## CsZnAs (C2/m, no. 12)
DFT (r2SCAN) results
formation energy: -0.6 eV/atom

## ordered In0.2Ga0.4Al0.4P (I-4m2, no. 119)
DFT (r2SCAN) results
formation energy: -0.6 eV/atom

## Sn2TaSe4Te2 (P3m1, no. 156)
r²SCAN+D3(BJ) results
formation energy: -0.4 eV/atom

## Cd2HgS2Se (P1, no. 1)
hybrid DFT (HSE06) results
formation energy: -0.5 eV/atom

## CoAgSn2 (P-3m1, no. 164)
DFT (LDA) results
formation energy: -0.1 eV/atom

## Cu2Ge (P-62m, no. 189)
DFT-PBEsol results
formation energy: 0.1 eV/atom

## LiMnBr4 (I-4)
hybrid DFT (HSE06) results
formation energy: -1.2 eV/atom

## BaAl5 (P6/mmm, no. 191)
hybrid DFT (HSE06) results
formation energy: -0.1 eV/atom

## La2S2HF (P-6m2)
RPA@r²SCAN results
formation energy: -2.6 eV/atom

## MgZrMn4 (F-43m, no. 216)
DFT (r2SCAN) results
formation energy: 0.3 eV/atom

## Cd3Al2Se6 (R3, no. 146)
r²SCAN+D4 results
remark: doubtful: it includes the strain energy of another functional's geometry
formation energy: -0.8 eV/atom

## CsK2TlF4 (Cm, no. 8)
rev-vdW-DF2 results
remark: doubtful: it includes the strain energy of another functional's geometry
formation energy: -2.5 eV/atom

## tetradymite (Te2Bi2S) (R-3m)
BEEF-vdW results
formation energy: -0.3 eV/atom

## CsSbTe2 (R-3m, no. 166)
DFT (r2SCAN) results
formation energy: -0.6 eV/atom

## TiRh2Zn (Pmmm, no. 47)
rev-vdW-DF2 results
remark: doubtful: it includes the strain energy of another functional's geometry
formation energy: -0.7 eV/atom

## Hf2N2AtBr (C2/c)
HSE06+D3(BJ) results
formation energy: -1.8 eV/atom

## dimolybdenum nitride (P-31m, no. 162)
LAK results
formation energy: -0.3 eV/atom
observed: Mo2N (phase not stated): formation enthalpy = -19.5 kcal/mol, or -0.282 eV/atom (298.15 K, combustion calorimetry)

## Rb2AuF (R-3m)
GAM results
formation energy: -1.5 eV/atom

## ordered Mg0.125Cd0.875Te (P3m1, no. 156)
rSCAN results
remark: doubtful: it includes the strain energy of another functional's geometry
formation energy: -0.6 eV/atom

## YIrH6 (R-3m)
DFT (r2SCAN) results
formation energy: -0.5 eV/atom

## Co2ZrGe2 (I4/mmm, no. 139)
DFT (r2SCAN) results
formation energy: -0.4 eV/atom

## W2VSi2Ge (Cmmm, no. 65)
hybrid DFT (HSE06) results
remark: doubtful: it includes the strain energy of another functional's geometry
formation energy: 0.2 eV/atom

## ScGaN2 (R3m)
DFT-PBEsol results
formation energy: -1.1 eV/atom

## Sn5Si2C (P3m1, no. 156)
mBEEF results
formation energy: 0.4 eV/atom